Calculated properties

Within HSE06, famatinite-type In0.25Ga0.75N (remark: doubtful) is found to have a formation energy per atom of -0.4 eV atom⁻¹. Al3NiCo3 [R3m, #160] was studied in r2SCAN, where its magnetization M equals 0.7 μB per atom. Within MS-B86bl, neutral antisite platinum on the hafnium sublattice (PtHf) in PtHf2Si2 [P4/mbm, #127] (40-atom cell, from the pure elements) (remark: doubtful: it includes the strain energy of another functional's geometry) is found to have a defect formation enthalpy ΔHf of 1.7 eV. Within MACE-MPA-0 (machine-learned potential), Ni2MgTe3 [P6_322, #182] is found to have a Hill-averaged shear modulus GH of 20.17 GPa, a Young's modulus E in the Hill approximation of 55.08 GPa, a maximum zone-centre vibrational frequency of the computational cell of 267.6 cm⁻¹, an isotropic Poisson ratio (VRH) of 0.365, a polycrystalline longitudinal elastic wave velocity vl of 3.729 km/s and a polycrystalline transverse sound velocity of 1.718 km/s.